We ran r²SCAN+rVV10 on BaSnSb [P4/nmm] and found that its V$_{zz}$ at the Sb nucleus is 22.4 ×10²¹ V/m², its quadrupole asymmetry parameter for antimony is 0.00, its Sb quadrupolar coupling magnitude is 294 MHz and its highest NQR transition frequency for Sb is 88.2 MHz.
When anatase HfO2 [I41/amd] is calculated with r2SCAN, the V$_{zz}$ at the Hf nucleus is 5.36 ×10²¹ V/m², the quadrupole asymmetry parameter for hafnium is 0.00, the Hf quadrupolar coupling magnitude is 437 MHz, the highest NQR transition frequency for Hf is 93.6 MHz, the V$_{zz}$ at the O nucleus is 0.58 ×10²¹ V/m² and the quadrupole asymmetry parameter for oxygen is 0.57.
When orthorhombic Na$_{2}$(SH)(SeH) [Pmc2$_{1}$] is calculated with r2SCAN, the V$_{zz}$ at the S nucleus is 18.7 ×10²¹ V/m², the quadrupole asymmetry parameter for sulfur is 0.01, the S quadrupolar coupling magnitude is 31.3 MHz and the highest NQR transition frequency for S is 15.7 MHz.
When wurtzite cadmium telluride [P6$_{3}$mc] is calculated with r²SCAN+rVV10, the V$_{zz}$ at the Cd nucleus is 0.021 ×10²¹ V/m², the quadrupole asymmetry parameter for cadmium is 0.00, the V$_{zz}$ at the Te nucleus is 0.86 ×10²¹ V/m² and the quadrupole asymmetry parameter for tellurium is 0.00.